DFT results

Q: What does PBEsol on r²SCAN+rVV10 geometries give for a free-standing (001) film of 4 cation layers cut from anatase (I41/amd) TiO2 (bare) (remark: not checked against measurements; these methods wrongly put other TiO2 phases below rutile)?
A: The energy difference ΔE relative to the bulk tetragonal rutile (P42/mnm) phase is 426.0 meV per cation and the relative energy of the corresponding bulk phase (bulk rutile, P42/mnm, taken as zero) is -63.4 meV per cation.